Simulation summary

## Mo2Si3C5 (R3m, No. 160)
r2SCAN results
volume: 11 Å³/atom

## Al2Pt2LaMg (P-3m1, No. 164)
MACE-MPA-0 (machine-learned potential) results
elastic constant C44: 26.98 GPa
Poisson's ratio (Hill average): 0.321
longitudinal speed of sound in a polycrystal: 3.958 km/s
transverse speed of sound in a polycrystal: 2.034 km/s
elastic Debye temperature: 249.7 K